Simulation summary

crystal & case & method & remark & ΔH(298 K) of reaction [eV] \\
\hline
the reaction WCl6(g) + 3 SiH4(g) → W(s) + 3 SiCl2(g) + 6 H2(g) & - & ωB97M-V with measured sublimation enthalpies & this method missed its lab check & -0.96 \\
reaction Rh(C2H4)2(acac)(g) + 13/2 H2(g) → Rh(s) + 2 CO(g) + 7 CH4(g) & acac: acetylacetonate & CCSD(T) with measured sublimation enthalpies & - & -5.21 \\
the reaction MoO2(acac)2(g) + 11/2 O2(g) → Mo(s) + 10 CO(g) + 7 H2O(g) & acac: acetylacetonate & CCSD(T) with measured sublimation enthalpies & - & -16.74 \\
reaction Cu(dmap)2(g) + [Al(N(CH3)2)3]2(g) → Cu(s) + 2 Al(N(CH3)2)2(dmap)(g) + 2 CH3NCH2(g) + H2(g) & dmap: 1-dimethylamino-2-propoxide & ωB97M(2) with measured sublimation enthalpies & the same calculation in ωB97M-V missed its lab check & 0.26 \\